We ran r2SCAN on r2SCAN+rVV10 geometries on an isolated slab of 4 cation layers cleaved from bulk rutile TiO₂ (P42/mnm) along the (110) plane ((2×1) surface cell, 2 extra O in peroxide form per face per 38 Å²) (remark: not checked against measurements; these methods wrongly put other TiO2 phases below rutile) and found that its E_rel (refs. bulk P42/mnm rutile and free O₂, 0 K) is 432.2 meV per cation.